Computed values

| Formula | Symmetry | Case | Functional | Sn Mössbauer isomer shift with respect to CaSnO₃ or SnO₂ [mm/s] | Quadrupole splitting (QS) at the Sn site [mm/s] | EFG tensor eigenvalue V_zz for Sn [×10²¹ V/m²] | EFG asymmetry (Sn) |
|---|---|---|---|---|---|---|---|
| La2ZnSn | P21/m | 119Sn Mössbauer spectrum | r2SCAN | 1.85 | -0.48 | 5.34 | 0.75 |
| Sr₄In₃Sn | Pmm2 | Sn-119 Mossbauer data | r2SCAN | 1.93 | 1.02 | -11.3 | 0.75 |
| Ba₁₂Au₆Sn | Im-3 | Sn-119 Mossbauer data | r2SCAN | 1.94 | 0.04 | -0.45 | 0.34 |
| Ba₄In₃Sn | Pmm2 | Sn-119 Mossbauer data | r2SCAN | 1.98 | 0.99 | -10.6 | 0.90 |